{"formula": "Mo4S4SeTe3", "sg": "P3m1", "case": "+0.5% biaxial strain in the (0001) plane", "xc": "rev-vdW-DF2", "volume [Å³ per atom]": 21.0}
{"formula": "C", "sg": "Fd-3m", "case": "-3% biaxial strain in the (001) plane, other dimensions held", "xc": "LDA (VWN)", "electron effective mass m* [mₑ]": 0.40, "experiment": "unstrained C (diamond, Fd-3m): electron mass = 0.386 m_e (single crystal, conductivity, time-resolved cyclotron resonance)"}
{"formula": "Ti3Al", "sg": "P63/mmc", "case": "+2.4% shear strain between [0001] and [1-100]", "xc": "MEAM (force field)", "lowest Γ-point phonon frequency excluding acoustic modes (imaginary reported as negative) [cm^-1]": 130.1}
{"formula": "Zn5SeTe4", "sg": "No. 160", "xc": "PET-OMAD-S (machine-learned potential)", "volume [Å³ per atom]": 26.9}